DFT results

LAK on r2SCAN geometries gives an In atom (with a share of the trapped electrons; neighbours O at 2.13, 2.21, 2.41 and 2.52 Å; nearest metal In at 2.87 Å; 5.37 Å from the defect) at interstitial H (charge -1; as a hydroxyl; nearest metals Ga at 2.3 Å, Zn at 2.6 Å, In at 2.7 Å, Ga at 2.7 Å and Ga at 3.0 Å) in amorphous mixed oxide of indium, gallium and zinc in the atomic proportions 3:2:1 (remark: such values missed their lab check, which had only other elements; a learned potential made the glass; it may ionize in a larger cell; metals trap two of the electrons, and in HSE06 such forms are almost never as stable as charge +1; the sign means little, as η is near 1) a quadrupole coupling C_Q of ¹¹⁵In of -245 MHz and a field-gradient asymmetry η of 0.93.
HSE06 on r2SCAN geometries predicts that an In atom (bonded to 6 O; to 5 O without the defect; 2.71 Å from the defect) at interstitial H (charge -1; as a hydroxyl; nearest metals In at 2.5 Å, In at 2.7 Å, In at 2.7 Å, In at 2.7 Å and In at 2.8 Å) in amorphous In-Ga-O with In:Ga = 2:1 (remark: such values missed their lab check, which had only other elements; a learned potential made the glass; metals trap two of the electrons, and in HSE06 such forms are almost never as stable as charge +1; includes a lasting rearrangement of the glass) has a quadrupole coupling C_Q of ¹¹⁵In of 163 MHz.
LAK on r2SCAN geometries gives an In atom (bonded to 5 O and 1 H; to 5 O without the defect; 1.93 Å from the defect) at an O vacancy holding one H (charge +1; as H on metal; the missing O was bonded to 1 In and 2 Ga; nearest metals Ga at 1.8 Å, In at 1.9 Å, Ga at 2.8 Å, Ga at 3.3 Å and Ga at 3.4 Å) in amorphous mixed oxide of indium, gallium and zinc in the atomic proportions 2:3:1 (remark: such values missed their lab check, which had only other elements; a learned potential made the glass) a quadrupole coupling C_Q of ¹¹⁵In of 139 MHz.
DFT-r2SCAN predicts that an In atom (bonded to 5 O; to 7 O without the defect; 2.32 Å from the defect) at an O vacancy (charge 0; the missing O was bonded to 4 In; nearest metals In at 2.0 Å, In at 2.1 Å, In at 2.3 Å, In at 2.8 Å and In at 3.4 Å) in non-crystalline In2O3 (remark: such values missed their lab check, which had only other elements; a learned potential made the glass; the structure isn't a minimum in HSE06; it may ionize in a larger cell) has a quadrupole coupling C_Q of ¹¹⁵In of -211 MHz and a field-gradient asymmetry η of 0.48.
HSE06 on r2SCAN geometries predicts that an In atom (bonded to 5 O; to 6 O without the defect; 2.43 Å from the defect) at an O vacancy holding two H (charge 0; as two H on metals; the missing O was bonded to 4 In; nearest metals In at 1.9 Å, In at 2.1 Å, In at 2.4 Å, In at 2.6 Å and In at 3.4 Å) in amorphous In-Zn-O with In:Zn = 2:1 (remark: such values missed their lab check, which had only other elements; a learned potential made the glass) has a quadrupole coupling C_Q of ¹¹⁵In of 272 MHz.
DFT-r2SCAN predicts that an In atom (bonded to 5 O at 2.09 to 2.16 Å) in amorphous mixed oxide of indium, gallium and zinc in the atomic proportions 3:1:1 (defect-free, quenched sample 8) (remark: such values missed their lab check, which had only other elements; a learned potential made the glass) has a quadrupole coupling C_Q of ¹¹⁵In of 234 MHz and a field-gradient asymmetry η of 0.19.
HSE06 on r2SCAN geometries gives an In atom (bonded to 5 O; 3.00 Å from the defect) at an O vacancy holding two H (charge 0; as two H on metals; the missing O was bonded to 2 In and 1 Zn; nearest metals Zn at 2.0 Å, In at 2.1 Å, Zn at 2.9 Å, In at 3.1 Å and Zn at 3.4 Å) in amorphous mixed oxide of indium, gallium and zinc in the atomic proportions 2:1:2 (remark: such values missed their lab check, which had only other elements; a learned potential made the glass; includes a lasting rearrangement of the glass) a quadrupole coupling C_Q of ¹¹⁵In of 403 MHz.
HSE06 on r2SCAN geometries predicts that an In atom (bonded to 5 O at 2.07 to 2.21 Å) in amorphous In-Zn oxide (In:Zn = 5:1) (defect-free, quenched sample 7) (remark: such values missed their lab check, which had only other elements; a learned potential made the glass) has a quadrupole coupling C_Q of ¹¹⁵In of 210 MHz.
HSE06 on r2SCAN geometries predicts that an In atom (bonded to 6 O; to 5 O without the defect; 3.59 Å from the defect) at an O vacancy holding one H (charge +1; as H on metal; the missing O was bonded to 4 In; nearest metals In at 1.9 Å, In at 2.3 Å, In at 2.6 Å, In at 2.8 Å and In at 3.3 Å) in amorphous In-Ga-O with In:Ga = 3:1 (remark: such values missed their lab check, which had only other elements; a learned potential made the glass) has a quadrupole coupling C_Q of ¹¹⁵In of 247 MHz.
HSE06 on r2SCAN geometries predicts that an In atom (bonded to 5 O; 3.72 Å from the defect) at an O vacancy holding one H (charge -1; as H on metal; the missing O was bonded to 2 In and 1 Ga; nearest metals Ga at 1.6 Å, In at 1.7 Å, In at 2.4 Å, Zn at 3.3 Å and Zn at 3.7 Å) in amorphous mixed oxide of indium, gallium and zinc in the atomic proportions 5:1:6 (remark: such values missed their lab check, which had only other elements; a learned potential made the glass; it may ionize in a larger cell; metals trap two of the electrons, and in HSE06 such forms are almost never as stable as charge +1; the sign means little, as η is near 1) has a quadrupole coupling C_Q of ¹¹⁵In of 425 MHz.
DFT-r2SCAN gives an In atom (bonded to 5 O at 2.05 to 2.21 Å) in amorphous In-Ga-O with In:Ga = 1:1 (defect-free, quenched sample 5) (remark: such values missed their lab check, which had only other elements; a learned potential made the glass) a quadrupole coupling C_Q of ¹¹⁵In of 281 MHz and a field-gradient asymmetry η of 0.70.
DFT-r2SCAN predicts that an In atom (bonded to 5 O at 2.02 to 2.31 Å) in amorphous mixed oxide of indium, gallium and zinc in the atomic proportions 2:1:3 (defect-free, quenched sample 7) (remark: such values missed their lab check, which had only other elements; a learned potential made the glass) has a quadrupole coupling C_Q of ¹¹⁵In of -302 MHz and a field-gradient asymmetry η of 0.18.
DFT-r2SCAN predicts that an In atom (bonded to 6 O; 2.58 Å from the defect) at interstitial H (charge +1; as a hydroxyl; nearest metals Zn at 2.4 Å, Ga at 2.4 Å, In at 2.6 Å, In at 2.6 Å and In at 2.7 Å) in amorphous In-Ga-Zn oxide (In:Ga:Zn = 1:2:1) (remark: such values missed their lab check, which had only other elements; a learned potential made the glass) has a quadrupole coupling C_Q of ¹¹⁵In of 189 MHz and a field-gradient asymmetry η of 0.47.